Simulation summary

RhTeS<sub>2</sub> (space group C2/m) by HISS => computed E<sub>gap</sub> 0.0 eV